* Ga$_{24}$Sb$_{18}$Se$_{33}$Te$_{25}$ glass: DFT-r2SCAN (remark: a learned potential made the glass) ε$_s$ 18.4
* 75.8SnO$_2$–18.6Ga$_2$O$_3$–5.6In$_2$O$_3$ glass (mol%): r2SCAN with HSE06's shift (remark: a learned potential made the glass) RI at 633 nm 2.042
* 56.4ZrO$_2$–41HfO$_2$–2.6Al$_2$O$_3$ glass (mol%): r2SCAN with HSE06's shift (remark: a learned potential made the glass) calculated Tauc band gap 5.16 eV, RI at 633 nm 2.146
* 51.7HfO$_2$–33.3BaO–14.9Al$_2$O$_3$ glass (mol%): r2SCAN+rVV10 (remark: a learned potential made the glass) mass density ρ$_m$ 6.520 g cm⁻³, Young's modulus 84.7 GPa, average cation coordination number 5.89, mean bond length 2.280 Å, ΔE$_{form}$ -3.48 eV/atom
* As$_{40}$Ge$_{29}$Te$_{18}$S$_{13}$ glass: r2SCAN with HSE06's shift (remark: a learned potential made the glass; this method failed a lab check: Tauc gap, between like materials) calculated Tauc band gap 0.509 eV
* amorphous Ge33Se59Te8: r2SCAN with HSE06's shift (remark: a learned potential made the glass) RI at 1550 nm 2.669
* Si$_{0.67}$B$_{0.33}$O$_{0.956}$N$_{0.586}$ glass: r2SCAN+rVV10 (remark: a learned potential made the glass) mass density ρ$_m$ 2.458 g cm⁻³, Young's modulus 117 GPa, average cation coordination number 3.66, mean bond length 1.604 Å, ΔE$_{form}$ -2.04 eV/atom
* Ge$_{45}$Sb$_8$Se$_{28}$Te$_{19}$ glass: DFT-r2SCAN (remark: a learned potential made the glass) ε$_s$ 27.0
* amorphous Zr47Hf30Ti23 oxide: DFT-r2SCAN (remark: a learned potential made the glass) ε$_s$ 23.0
* 58HfO$_2$–30GeO$_2$–12SiO$_2$ glass (mol%): r2SCAN with HSE06's shift (remark: a learned potential made the glass) calculated Tauc band gap 5.41 eV, RI at 633 nm 1.894
* As$_{35}$Se$_{37.7}$Te$_{27.3}$ glass: r2SCAN+D3 (remark: a learned potential made the glass) calculated energy gap excluding band tails 1.38 eV
* non-crystalline Fe$_{49}$B$_{33}$Co$_{18}$: DFT-r2SCAN (remark: a learned potential made the glass) mass density ρ$_m$ 7.308 g cm⁻³, mean coordination 11.9, mean bond length 2.380 Å, ΔE$_{form}$ -0.0406 eV/atom